DFT results

Crystal & Case & Theory & Computed smallest direct gap [eV] & measured \\
\hline
rhombohedral TiBaO3 & uniaxial strain ∥ [0001]: +3%, transverse dimensions constant & HSE06 & 4.389 & unstrained TiBaO3 (P4mm): smallest direct gap = 3.05 eV (298 K, optical absorption) \\